bare Mo(110) versus amorphous Si3N4 with 4.3 NH2 and 4.3 NH per nm², initial uptake of Mo(C6H6)2 with no inhibitor, precursor at 10 Pa by transition-state theory on rev-vdW-DF2//r²SCAN+rVV10 (no better than guessing on published processes) (remark: this method missed its lab check on sticking probabilities; first steps on ideal surfaces, not a film's selectivity; one patch of a glass that a learned potential made; the limits are for a further step that takes 1 s or no time; the slab has a lower form; this approach missed its lab check on selectivity; uptake on Mo(110) may be too high; uptake on Si3N4 may be too low) => minimum log10 ratio of the uptake rate on Mo(110) to that on Si$_{3}$N$_{4}$ at 150 °C 18.0, minimum log10 ratio of the uptake rate on Mo(110) to that on Si$_{3}$N$_{4}$ at 250 °C 15.6, minimum log10 ratio of the uptake rate on Mo(110) to that on Si$_{3}$N$_{4}$ at 350 °C 13.9, upper limit of log10(R_Mo(110)/R_Si$_{3}$N$_{4}$) for uptake at 150 °C 21.6, upper limit of log10(R_Mo(110)/R_Si$_{3}$N$_{4}$) for uptake at 250 °C 18.3, upper limit of log10(R_Mo(110)/R_Si$_{3}$N$_{4}$) for uptake at 350 °C 16.0